Within GFN1-xTB (tight binding), WMo2S5Te [P3m1] (+1% biaxial strain in the (0001) plane, other dimensions held) (remark: doubtful: it relaxed to a cell whose proportions differ from the given one's by over 8%) is found to have a strain energy of 2.261 meV atom⁻¹ and an average in-plane normal stress (+ tensile, − compressive) of 2.044 GPa.
Within SevenNet-0 (machine-learned potential), Cd4Hg2S3TeSe2 [Cm] (-3.6% biaxial strain in the (001) plane) is found to have a strain energy of 16.11 meV atom⁻¹ and an average in-plane normal stress (+ tensile, − compressive) of -2.443 GPa.
K2Li2SnTe4 [Fmm2] (+3.6% biaxial strain in the (001) plane) was studied in DFT (PBEsol), where its strain energy equals 9.833 meV atom⁻¹ and its average in-plane normal stress (+ tensile, − compressive) equals 1.331 GPa.
Within SevenNet-0 (machine-learned potential), VCrNi8 [P4/m] (+1.2% biaxial strain in the (001) plane) is found to have a strain energy of 1.339 meV atom⁻¹ and an average in-plane normal stress (+ tensile, − compressive) of 1.639 GPa.
RbIn4I5 [I4/m] (+2.25% biaxial strain in the (001) plane, other dimensions held) was studied in DFT (PBEsol), where its strain energy equals 5.344 meV atom⁻¹ and its average in-plane normal stress (+ tensile, − compressive) equals 0.855 GPa.
Within PET-OMAD-S (machine-learned potential), La2Zn2PSbO2 [P4mm] (+3% uniaxial strain along [100]) is found to have a strain energy of 4.010 meV atom⁻¹ and a uniaxial normal stress (compression negative) of 2.230 GPa.
Within r2SCAN meta-GGA, FeSi-type ruthenium monosilicide [P2_13] (-3% biaxial strain in the (111) plane) is found to have a strain energy of 36.97 meV atom⁻¹ and an average in-plane normal stress (+ tensile, − compressive) of -15.52 GPa.
AlPbO3 [P-31m] (+1% uniaxial strain along [11-20], other dimensions held) was studied in DFT (PBEsol), where its strain energy equals 0.883 meV atom⁻¹ and its uniaxial normal stress (compression negative) equals 1.876 GPa.
Within r2SCAN meta-GGA, Cr3Si-type V3Pt (+2.4% biaxial strain in the (001) plane) (remark: doubtful) is found to have a strain energy of 22.13 meV atom⁻¹.
GaNbO4 (gallium orthoniobate) [I-4] (+2% uniaxial strain along [110], other dimensions held) was studied in DFT-LDA, where its strain energy equals 2.869 meV atom⁻¹ and its uniaxial normal stress (compression negative) equals 2.111 GPa.
Within EAM (force field), Ti3MoCuNi [I4/mmm] (+2% biaxial strain in the (110) plane, other dimensions held) is found to have a strain energy of 10.16 meV atom⁻¹ and an average in-plane normal stress (+ tensile, − compressive) of 5.093 GPa.
Within HSE06 hybrid DFT, corundum vanadium trioxide [R-3c] (-3% biaxial strain in the (10-10) plane) (remark: doubtful) is found to have a strain energy of 19.44 meV atom⁻¹ and an average in-plane normal stress (+ tensile, − compressive) of -10.27 GPa.
Ga3AlN4 [P-43m] (+1.6% biaxial strain in the (001) plane) was studied in GFN1-xTB (tight binding), where its strain energy equals 2.956 meV atom⁻¹ and its average in-plane normal stress (+ tensile, − compressive) equals 2.270 GPa.
Within DFT (PBEsol), Ag2CdSiS4 [Pmn21] (+2.4% shear strain between [010] and [100]) is found to have a strain energy of 0.614 meV atom⁻¹ and a σ_shear of 0.381 GPa.
MgLa2TiO6 [C2/m] (+2.4% uniaxial strain along [001]) was studied in CHGNet 0.3.0+D3(BJ) (machine-learned potential), where its strain energy equals 4.163 meV atom⁻¹ and its uniaxial normal stress (compression negative) equals 4.646 GPa.
Within DFT (PBEsol), Al4C2SSe [I-4] (+5.4% shear strain between [100] and [001]) is found to have a strain energy of 12.99 meV atom⁻¹ and a σ_shear of 4.890 GPa.
Ga3AlPAs3 [Amm2] (+0.75% biaxial strain in the (001) plane) was studied in r2SCAN meta-GGA, where its strain energy equals 0.988 meV atom⁻¹ and its average in-plane normal stress (+ tensile, − compressive) equals 0.944 GPa.
Within r2SCAN meta-GGA, beta-PbO2 [P42/mnm] (-1.2% biaxial strain in the (100) plane) is found to have a strain energy of 1.781 meV atom⁻¹ and an average in-plane normal stress (+ tensile, − compressive) of -1.673 GPa.
Within PET-MAD-S 1.6 (machine-learned potential), wurtzite indium(III) arsenide (+2% uniaxial strain along [11-20]) is found to have a strain energy of 2.573 meV atom⁻¹ and a uniaxial normal stress (compression negative) of 1.446 GPa.
Within CHGNet 0.3.0 (machine-learned potential), LiTlCl2 [Cmcm] (-3% biaxial strain in the (010) plane) is found to have a strain energy of 2.589 meV atom⁻¹ and an average in-plane normal stress (+ tensile, − compressive) of -0.508 GPa.
Within DFT (PBEsol), Sr2PtH4 [I4/mmm] (-1% biaxial strain in the (001) plane) is found to have a strain energy of 1.025 meV atom⁻¹ and an average in-plane normal stress (+ tensile, − compressive) of -1.034 GPa.
LaIrH6 [R-3m] (+2.4% biaxial strain in the (11-20) plane) was studied in r2SCAN meta-GGA, where its strain energy equals 4.997 meV atom⁻¹ and its average in-plane normal stress (+ tensile, − compressive) equals 3.437 GPa.
Within PET-OMat-S (machine-learned potential), 3C-aluminium nitride (+3% biaxial strain in the (001) plane) is found to have a strain energy of 16.43 meV atom⁻¹ and an average in-plane normal stress (+ tensile, − compressive) of 7.884 GPa.
Within DFT (PBEsol), 3C-carborundum (+0.5% biaxial strain in the (111) plane) is found to have a strain energy of 0.863 meV atom⁻¹ and an average in-plane normal stress (+ tensile, − compressive) of 2.906 GPa.